First-principles data

formula & space group & case & theory & remark & isotropic part of the ²⁹Si hyperfine tensor [MHz] & anisotropic part b of the silicon-29 hyperfine interaction (where A∥ = a + 2b) [MHz] \\
\hline
diamond cubic Si & Fd-3m & interstitial Hf, charge +2, spin 1, about C3v symmetry, nucleus: Si with 4 Si at 2.33 to 2.36 Å, 4.85 Å from the atom with the most spin, mean of 3 alike & r2SCAN on HSE06 geometries & the ground state is unsure; the isotropic part lacks core polarization & -10.4 & -0.58 \\
4H-SiC & No. 186 & N in an interstitial position adjacent to a P-on-Si substitution, 4H polytype, charge +1, spin 1/2, on the quasi-cubic site of Si, about C1 symmetry, nucleus: Si with 4 C at 1.82 to 1.89 Å, 1.82 Å from the atom with the most spin & PBEsol on HSE06 geometries & the isotropic part lacks core polarization & 23.0 & 0.76 \\